Computed values

C-decorated Σ11 (113)[11̄0] STGB of FCC Cu, interstitial site, solute coverage 4.72 atoms/nm² / PBEsol + Landauer transport (remark: the same calculation in r2SCAN missed its lab check on pure metals' clean boundaries) / added area-specific resistance vs. the undoped boundary: 0.452 fΩ m² / specific resistance (resistance × area): 0.516 fΩ m² / average reflection probability R: 37.0 % / area-normalised Landauer conductance, G/A: 0.7158 ×10¹⁵ S/m²
CCCCC(ads) → CCC(ads) + C2(ads) on Ir(211) / RPBE//rev-vdW-DF2 / energy barrier for the surface reaction from the adsorbed initial state: 1.45 eV
cleavage of adsorbed Si₂H₆ into adsorbed SiH₃SiH₂ and one H adatom on the Si-terminated (021) face of TiSi₂ in the C49 structure (lattice constants ordered a < c < b) / harmonic transition-state theory on rev-vdW-DF2 (remark: this method missed its lab check on barriers) / log10 k_fwd (s⁻¹) at 200 °C: 12.4 / log10 k_fwd (s⁻¹) at 300 °C: 12.4 / log10 k_fwd (s⁻¹) at 400 °C: 12.5 / log10(k_rev/s⁻¹) at 300 °C, per site at unit coverages: 3.3 / log₁₀ of the surface reaction probability per collision from the gas phase at 300 °C: -0.6
an isolated pair of neutral Al and La atoms, lowest electronic state found, relative to the separate atoms / scalar-relativistic MP2 (remark: not checked against measurements) / pair potential V(r) at r = 1.2 Å: 69.87 eV / pair potential V(r) at r = 1.3 Å: 48.02 eV / pair potential V(r) at r = 1.4 Å: 32.57 eV / pair potential V(r) at r = 1.5 Å: 21.83 eV / pair potential V(r) at r = 1.6 Å: 14.46 eV / pair potential V(r) at r = 1.8 Å: 5.973 eV
In-Ga-Zn oxide (amorphous, 2:2:1 metal atomic ratio), O atom (bonded to 1 In and 2 Ga; 3.24 Å from the defect) at interstitial H (charge -1; as a hydroxyl; nearest metals Ga at 2.6 Å, In at 2.6 Å, Ga at 2.6 Å, In at 2.7 Å and Ga at 3.1 Å) / HSE06 on r²SCAN geometries (remark: such values missed their lab check; a learned potential made the glass; it may ionize in a larger cell; metals trap two of the electrons, and in HSE06 such forms are almost never as stable as charge +1) / ¹⁷O quadrupole coupling C_Q (eQV_zz/h): 5.80 MHz
Br-adsorbed Au(100) (θ = 3.0 Br/nm², initially adsorbate-free surface), reaction 1/2 Br2(g) → Br(surface), surface area of 1.34 nm² per cell / rev-vdW-DF2//r²SCAN+rVV10 (remark: r2SCAN+rVV10 missed its lab check) / average reaction energy from zero to this coverage: -1.28 eV / average ΔE of reaction over the coverage range from 0.7 per nm² to the present coverage: -1.29 eV
a 4-layer stack of H-MoTe2 in AbA BcB CbC AcA stacking, sites lettered from the bottom, anions in capitals / LDA (remark: not checked against measurements) / change in average atomic-site electrostatic potential from layer 1 to layer 2 (numbered from the bottom up): -51.2 mV / change in average atomic-site electrostatic potential from layer 2 to layer 3 (numbered from the bottom up): 0.0 mV / change in average atomic-site electrostatic potential from layer 3 to layer 4 (numbered from the bottom up): 51.2 mV
O-precovered Ru(0001) (0.25 ML, hcp sites, 2×2), Al atom (bonded to 2 C, and to O and Ru of the surface) of intact adsorbed AlHMe2, 0.99 nm⁻² coverage / RPBE ΔSCF on r²SCAN+rVV10 geometries (remark: not checked against measurements; partly dissociated, with a bond stretched by over 18%; at best metastable, as a reacted form is lower) / core-level Al 2p3/2 binding-energy shift (relative to Al bonded to H and 2 C in gaseous AlHMe2, after adding the adsorbate-free surface's work function): -2.07 eV
wurtzite GaN (P63mc), S on N's site next to interstitial H, charge 0, atom: S with 4 Ga at 2.24 to 2.35 Å, part of the defect / HSE06 ΔSCF on r²SCAN geometries (remark: such values missed their lab check, which had only other elements) / ΔEB(S 2p) relative to S_N (q = +1): -0.57 eV
F⁻-mediated splitting of Si(OSiH₃)(OH)₂-OH (SiO₂ model cluster) at its Si–O bond under aqueous conditions, associative attack at 1 molar etchant, with 3 more water molecules included explicitly / DLPNO-CCSD(T)/CBS//B3LYP-D4 plus ωB97M-V/SMD solvation (remark: this method missed its lab check) / Gibbs free energy barrier at 25 °C (largest rise from the reactants or any preceding minimum): 83.9 kJ mol⁻¹ / lg(k/s⁻¹) per bond from Eyring theory at 25 °C and c(etchant) = 1 mol/L: -1.9
gaseous Te(SiMe3)2⁻, doublet, anion of: bis(trimethylsilyl)tellurium / ωB97X-D3(BJ) (remark: the ion is at best metastable) / smallest tellurium–silicon internuclear separation (central atom to ligand): 2.423 Å / longest Te–Si distance from the central atom to a ligand: 3.161 Å / silicon–tellurium–silicon angle: 83 °
the aqueous oxidation of the Si-Si bond of SiH2(OH)-SiH2SiH3 (a cluster model of silicon) by H2O2, 3 further explicit waters, etchant at 1 mol/L, multistep oxidation / PBE0-D3(BJ)/SMD//B3LYP-D4 (remark: this method missed its lab check) / Gibbs free energy barrier at 25 °C (largest rise from the reactants or any preceding minimum): 91.5 kJ mol⁻¹ / lg(k/s⁻¹) per bond from Eyring theory at 25 °C and c(etchant) = 1 mol/L: -3.2
amorphous indium gallium oxide with an atomic In:Ga ratio of 1:5, Ga atom (bonded to 4 O; 3.72 Å from the defect) at interstitial H (charge -1; as a hydroxyl; nearest metals Ga at 2.5 Å, Ga at 2.5 Å, Ga at 2.7 Å, Ga at 3.0 Å and Ga at 3.1 Å) / LAK on r²SCAN geometries (remark: such values missed their lab check; a learned potential made the glass; metals trap two of the electrons, and in HSE06 such forms are almost never as stable as charge +1; includes a lasting rearrangement of the glass) / ⁷¹Ga quadrupole coupling constant (C_Q): 14.2 MHz
the gas-phase dissociative electron attachment e⁻ + Nb(NH2)3 → Nb(NH2)2 + NH2⁻ / CCSD(T)//ωB97X-D3(BJ) (remark: not checked against measurements) / Eth (thermochemical, 0 K): 3.21 eV
vacant O site near the boundary between non-crystalline HfO₂ and non-crystalline InGaZn₄O₇, with the Fermi level at the a-InGaZn₄O₇ VBM and O₂ molecules as reference state, 5.5 Å into a-HfO₂ from interface 2, 4 hafnium neighbors / HSE (remark: one site in one model; not checked against measurements) / formation energy for a defect charge of 0: 6.05 eV
TiSi (titanium monosilicide) (No. 62), self-supporting film (orientation (010), thickness 1.09 nm), d = 6 ML, current parallel to [001], T = 300 K / r²SCAN (remark: not checked against measurements) / width-normalised ballistic conductance for a chemical potential shift of -0.2 eV: 4.27 G₀/nm / width-normalised ballistic conductance for a chemical potential shift of -0.1 eV: 3.24 G₀/nm / width-normalised ballistic conductance for a chemical potential shift of +0.1 eV: 4.92 G₀/nm / width-normalised ballistic conductance for a chemical potential shift of +0.2 eV: 4.96 G₀/nm
aminated m-HfO₂(001) with 3.8 bridging NH₂/nm² and 3.8 bridging OH/nm², reaction BuSH → SBu* + H* (by S-H scission; BuSH = butanethiol), A = 1.06 nm² per cell / r²SCAN+rVV10 (remark: the slab has a lower form) / dTS(H–O) of the bond formed in the reaction: 1.25 Å / dTS(S–Hf) of the bond formed in the reaction: 2.88 Å / dTS(S–H) of the bond cleaved in the reaction: 1.63 Å / lower bound on ν_imag of the transition state: 796 cm-1
cyclo[CCH2CHCHCHCHCHCH] adsorbed on Al-terminated θ-CuAl2(001) / rev-vdW-DF2 / shortest C–Al bond length between adsorbate and surface: 1.97 Å / largest C-C bond length inside the adsorbate: 1.55 Å
L21 Ni₂ZrSn, geometry optimized at the r²SCAN level / r²SCAN / ballistic-limit conductance per cross-sectional area, current crossing the (001) plane: 0.528 ×10¹⁵ S/m² / ballistic-limit conductance per cross-sectional area, current crossing the (110) plane: 0.541 ×10¹⁵ S/m² / ballistic-limit conductance per cross-sectional area, current crossing the (111) plane: 0.565 ×10¹⁵ S/m²
CO(ads) → C(ads) + O(ads) on Mo(110) / r²SCAN+rVV10//rev-vdW-DF2 (remark: the same calculation in rev-vdW-DF2 missed its lab check) / energy barrier for the surface reaction from the adsorbed initial state: 0.90 eV / transition-state energy referenced to the vapor-phase reactant: -1.26 eV
alpha-Al2O3 (R-3c), Ca on Al's site, charge -1, no free-carrier scattering, 1e20 defects/cm³, 300 K, relaxation-time approximation / PBEsol (partly with r²SCAN force constants) + T-matrix and Boltzmann transport (remark: the same calculation in r2SCAN missed its lab check on dopants that give free carriers; the defect's scattering is probably a little low) / vibrational frequency below which modes carry 50% of the phonon heat flux: 4.1 THz / cutoff phonon mean free path for 50% accumulation of κ_lat: 50 nm
low-density non-crystalline InGaZnO₄ (mass density 5.53 g/cm³), Ga atom (neighbours O at 1.84, 1.86 and 1.89 Å; H at 1.65 Å; nearest metal Zn at 2.86 Å; 1.65 Å from the defect) at an O vacancy holding two H (charge 0; as two H on metals; the missing O was bonded to 1 In and 2 Ga; nearest metals Ga at 1.6 Å, In at 2.2 Å, Ga at 2.5 Å, Zn at 2.9 Å and Ga at 3.6 Å) / LAK on r²SCAN geometries (remark: such values missed their lab check; a learned potential made the glass) / ⁷¹Ga quadrupole coupling constant (C_Q): -9.3 MHz / quadrupolar asymmetry parameter ηQ: 0.64
gaseous Ru(CO)3(thf)⁻, doublet, anion of: tricarbonyl(tetrahydrofuran)ruthenium / ωB97X-D3(BJ) / smallest ruthenium–carbon internuclear separation (central atom to ligand): 1.837 Å / longest Ru–C distance from the central atom to a ligand: 1.877 Å / distance from central Ru to ligand O: 2.467 Å / smallest angle subtended at ruthenium by two bonded carbon atoms: 96 ° / largest carbon–ruthenium–carbon bond angle: 121 ° / minimum C-Ru-O angle: 112 °
C (Fd-3m), Si migration by the vacancy mechanism, path: the lowest for long-range travel, on C's site, paired with a vacancy of C, charge -2 / GGA-PBEsol / migration barrier Em: 7.43 eV
the gas-phase silylation NbF5 + SiH4 → Nb(SiH3)F4 + HF / transition-state theory with Eckart tunneling on PW6B95-D3(BJ)//ωB97X-D3(BJ) (remark: not checked against measurements) / base-10 logarithm of the limiting high-pressure rate constant k∞ in cm³ molecule⁻¹ s⁻¹ at 100 °C: -36.6 / base-10 logarithm of the limiting high-pressure rate constant k∞ in cm³ molecule⁻¹ s⁻¹ at 200 °C: -31.6 / base-10 logarithm of the limiting high-pressure rate constant k∞ in cm³ molecule⁻¹ s⁻¹ at 300 °C: -28.2 / base-10 logarithm of the limiting high-pressure rate constant k∞ in cm³ molecule⁻¹ s⁻¹ at 400 °C: -25.8
GeH₄ on Si₀.₅Ge₀.₅(100)-(2×1):Cl, one Cl on every dimer atom, molecularly adsorbed at 0.82 per nm² / r²SCAN+rVV10 (remark: not checked against measurements; one random arrangement of the alloy) / adsorption energy (negative if bound): -0.14 eV
Zr-doped CaTiO₃ perovskite (5 Zr replacing Ti per 8 f.u.), monodomain at 0 K and constant strain, one unstressed quasi-random configuration, SG P1, pseudocubic lattice parameters a ≤ b ≤ c / LDA (remark: not checked against measurements; the cell is polar, so this may be a frozen ferroelectric's response; r2SCAN+rVV10 overestimates undoped CaTiO3's permittivity) / effective dielectric constant along the a axis over a ±1 MV/cm field range: 53.0 / electric-field-induced polarisation at 1 MV/cm along the stiffer of the ±a directions: 4.59 μC/cm2 / energy stored per unit volume at 1 MV/cm along a, in the less easily polarised sense: 2.30 J/cm³ / field-induced polarization along a at 1 MV/cm (softer sense): 4.61 μC/cm2 / dielectric energy density under 1 MV/cm applied in the more polarizable sense along a: 2.30 J/cm³
single gas-phase pair of neutral S and Ag atoms, putative electronic ground state / scalar-relativistic r²SCAN / energy difference ΔE between the second-lowest and lowest electronic configurations found at a separation of 1.3 Å: 0.73 eV / energy difference ΔE between the second-lowest and lowest electronic configurations found at a separation of 1.4 Å: 0.85 eV / energy difference ΔE between the second-lowest and lowest electronic configurations found at a separation of 1.5 Å: 0.92 eV / energy difference ΔE between the second-lowest and lowest electronic configurations found at a separation of 1.6 Å: 0.98 eV
gaseous SiHMe2Cl, name: chlorodimethylsilane / ωB97X-D3(BJ) / distance from central Si to ligand H: 1.482 Å / distance from central Si to ligand C: 1.860 Å / R_Si–Cl: 2.069 Å / carbon–silicon–carbon angle: 112 ° / C-Si-Cl bond angle: 108 ° / C-Si-H bond angle: 111 °
Si (elemental silicon), single vacancy neighboring a substitutional As atom, net magnetization 0 μB (q = +1), 1 μB (q = 0) / DD-r²SCAN / generalized coordinate change ΔQ, charge states +1/0: 3.72 amu^½ Å / maximum atomic displacement between charge states +1 and 0: 0.36 Å
amorphous indium zinc oxide with an atomic In:Zn ratio of 1:2, Zn atom (neighbours O at 1.94, 1.94 and 1.99 Å; nearest metal Zn at 2.63 Å; 1.73 Å from the defect) at an O vacancy (charge +1; the missing O was bonded to 3 Zn; nearest metals Zn at 1.7 Å, Zn at 1.8 Å, Zn at 2.1 Å, Zn at 2.9 Å and Zn at 3.2 Å) / HSE06 on r²SCAN geometries (remark: a learned potential made the glass; it may ionize in a larger cell; this form is never the stable one in HSE06) / s-orbital spin population in the atom's PAW sphere: 0.057 electrons / p component of the local spin magnetization in the PAW sphere: 0.056 electrons / d spin density integrated over the atom's PAW sphere: 0.007 electrons
reaction of Si(OH)₂(CH₃)(OSiH₃) with HF in water to give SiF(OH)₂(CH₃) and SiH₃(OH), in pure water, 1 M undissociated molecules, continuum solvation only / PBE0-D3(BJ)/SMD//B3LYP-D4 (remark: checked against only a few measurements; the continuum hydrates HF too weakly) / ΔG at 25 °C: -32.7 kJ mol⁻¹